At the r2SCAN level, Ba2Pt2Sn (Immm) shows a CIELAB lightness of 77, an a* of 0.00, a colour coordinate b* of 5 and a C* value in CIELAB color space of 5.
According to r2SCAN, Ti₆C₂N (P4₂/mnm, #136) has an ε2^inter(3 eV) of 14 and an ε2^inter(5 eV) of 7.4.
At the HSE06 level, C₁₀H₁₆N₄O₇Zn (P1̄, #2) shows a calculated Eg (direct) of 4.78 eV and a calculated Eg^SOC of 4.69 eV.
According to r2SCAN, Mg8IrPt2 (C2/m) has a modulus of rigidity of 25.5 GPa, a modulus of elasticity in tension of 67.6 GPa, a Poisson's ratio ν of 0.32, a mass per unit volume of 6.50 g/cm^3, a K of 55.6 GPa and a universal anisotropy index A^U of 3.6.
At the r2SCAN+rVV10 level, RbAmGeS₄ (P2₁, #4) shows a net magnetization of 0.86 μB per atom.
According to HSE06, BaMgSnSb₂ (Cmc2₁, #36) has a calculated band gap of 0.00 eV.
According to r2SCAN, Cu₁₁In₉ (P2/m, #10) has a bare plasma frequency ωpl of 6.28 eV, a r.m.s. Fermi speed of 10.6 ×10⁵ m/s, a bulk resistivity × electron mean free path of 13.8 ×10⁻¹⁶ Ω m², a lowest free-carrier plasma energy of 5.26 eV, a max. plasma freq. of 7.21 eV and a best-axis ρλ of 10.9 ×10⁻¹⁶ Ω m².
At the HSE06 level, Cs₂SrPa₂S₇ (I4/mmm, #139) shows a calculated Eg (direct) of 2.38 eV, a calculated Eg^SOC of 2.03 eV and a calculated lowest direct bandgap including spin-orbit interaction of 2.26 eV.